Computed values

Crystal & Symmetry & System & Method & Remark & Defect formation enthalpy ΔH$_f$ [eV] \\
\hline
LuRhSn & P31m & Lu$_\text{Rh}^{0}$ (next to 6 Lu and 3 Sn), supercell size: 27 atoms, reference: pure elements & DFT-PBEsol & - & 2.55 \\
TaWGe2Si2 & P4/mmm & neutral Ge vacancy, 24-atom cell, from the pure elements & PET-MAD-S 1.6 (machine-learned potential) & - & 1.63 \\
Zn4SSe3 & Cm & neutral S-on-Se antisite (site 2 of 3), 32-atom cell, from the pure elements & DFT-PBEsol & - & -0.30 \\
MgSc$_2$Hf & P4/mmm & Hf$_\text{Mg}^{0}$, supercell size: 48 atoms, reference: pure elements & DFT-r2SCAN & - & 1.38 \\
In$_3$NAsSb & Cm & V$_\text{In}^{0}$ (site 1 of 3), supercell size: 36 atoms, reference: pure elements & r2SCAN+D3(BJ) & - & 1.55 \\
Cs$_2$PbCl$_2$At$_2$ & I4/mmm & V$_\text{Pb}^{0}$, supercell size: 35 atoms, reference: pure elements & DFT-PBEsol & doubtful & 3.24 \\
Hf$_3$ZrO$_8$ & C2/m & V$_\text{Hf}^{0}$ (site 2 of 2), supercell size: 36 atoms, reference: pure elements & DFT-r2SCAN & - & 18.48 \\
Y$_8$SiSe$_3$S$_4$ & R-3m & V$_\text{S}^{0}$ (site 2 of 2), supercell size: 32 atoms, reference: pure elements & DFT (LDA) & doubtful: it includes the strain energy of another functional's geometry & 5.11 \\
Ca$_3$SbBr$_3$ & Pm-3m & V$_\text{Ca}^{0}$, supercell size: 28 atoms, reference: pure elements & DFT-PBEsol & doubtful & 4.58 \\
Ag$_{15}$InSn$_4$ & P4/mmm & O$_\text{i}^{0}$, supercell size: 40 atoms, reference: pure elements & DFT-r2SCAN & doubtful & -0.55 \\
CuSbSnS$_4$ & Imma & S$_\text{i}^{0}$, supercell size: 28 atoms, reference: pure elements & rMS-RPBEl & doubtful: it includes the strain energy of another functional's geometry & 1.43 \\
MoPd$_{12}$Sn$_3$ & P4/mmm & V$_\text{Sn}^{0}$ (site 2 of 2), supercell size: 32 atoms, reference: pure elements & DFT-PBEsol & - & 3.04 \\